[PBEsol (partly with r2SCAN force constants) + T-matrix and Boltzmann transport] ZnInGaO4 (R3m), Zr dopant on a Ga site (Zr_Ga), modeled as ordered, q = +1 defects at 1E20/cm³, no phonon scattering by electrons or holes (remark: the same calculation in r2SCAN missed its lab check on dopants that give free carriers; the defect's scattering is probably a little low; the real, disordered material conducts heat much less well): average rate of phonon scattering by defects at 3 THz from bond-stiffness changes alone = 33 ns⁻¹
[HSE06 (partly with r2SCAN force constants) + T-matrix and Boltzmann transport] α-Ga2O3 (R-3c), La dopant on a Ga site (La_Ga), 1 x 10^20 uncharged defects per cm³, lanthanum relaxed away from the ideal site (remark: the same calculation in r2SCAN missed its lab check; the change in the bonds probably reaches beyond the atoms calculated): average rate of phonon scattering by defects at 1.5 THz from bond-stiffness changes alone = 1.2 ns⁻¹, average rate of phonon scattering by defects at 2 THz from bond-stiffness changes alone = 4.8 ns⁻¹, average rate of phonon scattering by defects at 3 THz from bond-stiffness changes alone = 64 ns⁻¹, average rate of phonon scattering by defects at 4 THz from bond-stiffness changes alone = 100 ns⁻¹, average rate of phonon scattering by defects at 6 THz from bond-stiffness changes alone = 73 ns⁻¹, average rate of phonon scattering by defects at 8 THz from bond-stiffness changes alone = 150 ns⁻¹